DFT results

r2SCAN predicts that Ta5WAs6 (space group Amm2) has an average nearest-neighbor distance around Ta (CN = 5) of 2.670 Å.

r2SCAN gives Ta₃NbN₄O₄ (space group C2, No. 5) an average nearest-neighbor distance around Ta (CN = 5) of 1.999 Å and an average nearest-neighbor distance around Nb (CN = 5) of 1.997 Å.

r2SCAN predicts that magnesium tantalate (space group C2/m, No. 12) has an average nearest-neighbor distance around Ta (CN = 5) of 1.965 Å.